Simulation summary

* trigonal Y2Ga7 in P-3m1, No. 164: r²SCAN E_f -0.5 eV per atom
* orthorhombic Ti3Se in Cmcm, No. 63: r²SCAN E_f -0.7 eV per atom